Calculated properties

- Al$_2$GaSc$_3$N$_6$ in No. 156: MACE-MPA-0 (machine-learned potential) second-order elastic constant C$_{44}$ 53.47 GPa, isotropic Poisson ratio (VRH) 0.333, polycrystalline longitudinal elastic wave velocity v$_l$ 7.997 km/s, transverse wave speed c$_T$ in a polycrystalline solid 4.002 km/s, Debye temperature (elastic) 573.1 K
- In$_2$CuZr in No. 123: MACE-MPA-0 (machine-learned potential) second-order elastic constant C$_{44}$ 65.69 GPa, isotropic Poisson ratio (VRH) 0.259, polycrystalline longitudinal elastic wave velocity v$_l$ 4.467 km/s, transverse wave speed c$_T$ in a polycrystalline solid 2.547 km/s, Debye temperature (elastic) 311.8 K
- Li2CdSnBr6 in R3: PET-MAD-S 1.6 (machine-learned potential) second-order elastic constant C$_{44}$ 10.69 GPa, isotropic Poisson ratio (VRH) 0.318, polycrystalline longitudinal elastic wave velocity v$_l$ 2.926 km/s, transverse wave speed c$_T$ in a polycrystalline solid 1.511 km/s, Debye temperature (elastic) 166.8 K
- SnAg$_2$Sb in No. 160: MACE-MPA-0 (machine-learned potential) second-order elastic constant C$_{44}$ 14.01 GPa, isotropic Poisson ratio (VRH) 0.447, polycrystalline longitudinal elastic wave velocity v$_l$ 2.739 km/s, transverse wave speed c$_T$ in a polycrystalline solid 0.849 km/s, Debye temperature (elastic) 98.18 K
- AuPd$_3$Ca$_2$ in No. 166: MACE-MPA-0 (machine-learned potential) second-order elastic constant C$_{44}$ 31.66 GPa, isotropic Poisson ratio (VRH) 0.298, polycrystalline longitudinal elastic wave velocity v$_l$ 3.931 km/s, transverse wave speed c$_T$ in a polycrystalline solid 2.109 km/s, Debye temperature (elastic) 258.7 K
- VNb$_2$Ti$_2$N$_5$ in No. 156: PET-OMAD-S (machine-learned potential) second-order elastic constant C$_{44}$ 166.3 GPa, isotropic Poisson ratio (VRH) 0.223, polycrystalline longitudinal elastic wave velocity v$_l$ 8.860 km/s, transverse wave speed c$_T$ in a polycrystalline solid 5.291 km/s, Debye temperature (elastic) 816.1 K
- MgLaAg2Zn2 in P-3m1: SevenNet-0 (machine-learned potential) second-order elastic constant C$_{44}$ 12.27 GPa, isotropic Poisson ratio (VRH) 0.379
- Cu$_3$ZrS$_4$ in No. 121: PET-MAD-S 1.6 (machine-learned potential) second-order elastic constant C$_{44}$ 17.75 GPa, isotropic Poisson ratio (VRH) 0.420, polycrystalline longitudinal elastic wave velocity v$_l$ 4.744 km/s, transverse wave speed c$_T$ in a polycrystalline solid 1.758 km/s, Debye temperature (elastic) 222.3 K
- MgIn$_2$S$_4$ (magnesium indium sulfide) in No. 111: PET-MAD-S 1.6 (machine-learned potential) second-order elastic constant C$_{44}$ 26.16 GPa, isotropic Poisson ratio (VRH) 0.293, polycrystalline longitudinal elastic wave velocity v$_l$ 4.229 km/s, transverse wave speed c$_T$ in a polycrystalline solid 2.288 km/s, Debye temperature (elastic) 258.7 K
- VFe2 in I4/mmm: MACE-MPA-0 (machine-learned potential) second-order elastic constant C$_{44}$ 94.61 GPa, isotropic Poisson ratio (VRH) 0.307, polycrystalline longitudinal elastic wave velocity v$_l$ 6.043 km/s, transverse wave speed c$_T$ in a polycrystalline solid 3.190 km/s, Debye temperature (elastic) 462.2 K
- Hg$_2$Cd$_4$STe$_5$ in No. 156: Stillinger-Weber (force field) second-order elastic constant C$_{44}$ 17.34 GPa, isotropic Poisson ratio (VRH) 0.314, polycrystalline longitudinal elastic wave velocity v$_l$ 3.310 km/s, transverse wave speed c$_T$ in a polycrystalline solid 1.722 km/s, Debye temperature (elastic) 180.3 K
- ordered Sn$_{0.5}$Ge$_{0.5}$S$_{0.5}$Te$_{0.5}$ in No. 160: MACE-MPA-0 (machine-learned potential) second-order elastic constant C$_{44}$ 15.84 GPa, isotropic Poisson ratio (VRH) 0.317, polycrystalline longitudinal elastic wave velocity v$_l$ 3.194 km/s, transverse wave speed c$_T$ in a polycrystalline solid 1.655 km/s, Debye temperature (elastic) 182.9 K